Calculated properties

With r2SCAN+rVV10, we obtain for SrAg2SiSe4 in I222 a cv at 298 K of 0.290 J g⁻¹ K⁻¹.

Calculations on CaSr2BaSe4 in P2/m with r2SCAN+rVV10 yield a cv at 298 K of 0.290 J g⁻¹ K⁻¹.

With DFT-r2SCAN, we obtain for quartz-type BPO4 a cv at 298 K of 0.742 J g⁻¹ K⁻¹.

With DFT-r2SCAN, we obtain for zircon-type HoPO4 a cv at 298 K of 0.380 J g⁻¹ K⁻¹.